W [#229], unsupported 1.12-nm-thick nanosheet with (110) faces, made, 5 atomic layers, with 7 N atoms/nm² adsorbed in an ordered layer on the top face | DFT (r2SCAN) | height of N above the film's highest atom 1.06 Å | shortest distance from adsorbed N to W 1.99 Å